{"formula": "triclinic Al3Ga7", "sg": "No. 2", "case": "neutral vacant Ga site (VGa) (site 1 of 4), 30-atom cell, Ga-rich", "xc": "PET-MAD-S 1.6 (machine-learned potential)", "E_form [eV]": -0.16}
{"formula": "trigonal GaIn7S3Se5", "sg": "No. 156", "case": "neutral vacant S site (VS) (site 3 of 3), 48-atom cell, from the pure elements", "xc": "HSE06+D3(BJ)", "remark": "doubtful: it includes the strain energy of another functional's geometry", "E_form [eV]": 3.10}
{"formula": "monoclinic InN6Sc3Y2", "sg": "No. 5", "case": "neutral Y on the Sc site (YSc) (site 1 of 3), 36-atom cell, from the pure elements", "xc": "mBEEF", "remark": "doubtful: it includes the strain energy of another functional's geometry", "E_form [eV]": 0.44}
{"formula": "orthorhombic GePdPt2", "sg": "No. 69", "case": "neutral vacant Pt site (VPt) (13-fold site), 32-atom cell, from the pure elements", "xc": "PBEsol", "E_form [eV]": 0.93}
{"formula": "rhombohedral AlGa3Mg2O8", "sg": "No. 160", "case": "neutral vacant O site (VO) (next to 1 Al and 3 Ga), 28-atom cell, from the pure elements", "xc": "LDA", "remark": "doubtful: it includes the strain energy of another functional's geometry", "E_form [eV]": 6.19}
{"formula": "tetragonal As2Ba2Ca2O", "sg": "No. 139", "case": "neutral vacant As site (VAs), 35-atom cell, from the pure elements", "xc": "SevenNet-l3i5+D3(BJ) (machine-learned potential)", "E_form [eV]": 3.11}
{"formula": "tetragonal Ca2Pt4Si3Zn", "sg": "No. 115", "case": "neutral vacant Pt site (VPt) (site 2 of 3), 40-atom cell, from the pure elements", "xc": "PBEsol", "E_form [eV]": 1.80}
{"formula": "Sr5Si2As", "sg": "I4/mcm", "case": "neutral Sr vacancy (8-fold site), 32-atom cell, from the pure elements", "xc": "r2SCAN", "E_form [eV]": 1.27}